According to GGA-PBEsol, monoclinic InGa₃As₃Sb(010) [No. 8] (slab thickness = 6.2 Å) has an E_surf of 0.59 J/m2.

According to EAM (force field), orthorhombic FePt₂Ni(110) [No. 47] (slab thickness = 4.3 Å) (remark: doubtful) has an E_surf of 2.39 J/m2.